Pb2Ge2TeSe3 (Cm); PBE; formation energy: -0.3 eV per atom
TiMoN2 (P-6m2); PBEsol; formation energy: -1.2 eV per atom